First-principles data

Tl3ClBr2 (Immm), (010) surface, 13.0 Å film
functional: r²SCAN
ionization energy: 5.64 eV

Nb$_2$Sn$_3$S$_6$Se$_4$ (No. 8), two-dimensional crystal, 2L
functional: rVV10
remark: doubtful
ionization energy: 5.82 eV

CoBr$_2$ (No. 164), two-dimensional crystal, 1 monolayer
functional: vdW-DF-cx+U+SOC
ionization energy: 6.57 eV

In2Al2PAs3 (P3m1), (11-20) surface, 4.1 Å film
functional: PBEsol
ionization energy: 5.61 eV